Calculated properties

When a Zn atom (bonded to 4 O; 3.61 Å from the defect) at an O vacancy (charge +2; the missing O was bonded to 3 In and 1 Ga; nearest metals In at 2.4 Å, In at 2.6 Å, Ga at 2.7 Å, In at 3.0 Å and Zn at 3.6 Å) in InGaZnO4 (amorphous, low density, 4.75 g/cm³) is calculated with HSE06 on r2SCAN geometries (remark: such values missed their lab check; a learned potential made the glass; the structure isn't a minimum in HSE06; includes a lasting rearrangement of the glass; the sign means little, as η is near 1), the C_Q (e²qQ/h) of ⁶⁷Zn is 34.4 MHz.